{"compound": "TaNb5S6", "space_group": "P-31m", "system": "+2% biaxial strain in the (0001) plane", "method": "r2SCAN", "density of electronic states g(E) within roughly 0.4 eV on either side of the Fermi level [states/eV per atom]": 0.607, "avg. in-plane stress (+ = tension) [GPa]": 5.628}
{"compound": "Lu2TaNbSe8 (lutetium tantalum niobium selenide)", "space_group": "C2", "method": "PBEsol", "remark": "without LO-TO splitting", "maximum zone-center phonon frequency (no LO-TO splitting) [cm⁻¹]": 275}
{"compound": "HfGeO4", "space_group": "Cmmm", "system": "+3% biaxial strain parallel to (001), zero out-of-plane strain", "method": "HSE06", "theoretical VBM–CBM gap [eV]": 3.1}
{"compound": "RbScGeBr6", "space_group": "P312", "method": "r2SCAN", "enthalpy of formation [eV per atom]": -1.6}
{"compound": "intermetallic TiRh2Ni", "space_group": "P4/mmm", "method": "r²SCAN+rVV10", "average volume per atom [A^3/atom]": 13}
{"compound": "MgBiSbF12", "space_group": "P1", "method": "rMS-RPBEl", "theoretical VBM–CBM gap [eV]": 3.3}
{"compound": "CdHgSeTe", "space_group": "P3m1", "method": "PBEsol", "theoretical VBM–CBM gap [eV]": 0.0}
{"compound": "Si3C", "space_group": "P3m1", "system": "at 15 GPa", "method": "HISS", "theoretical VBM–CBM gap [eV]": 0.0}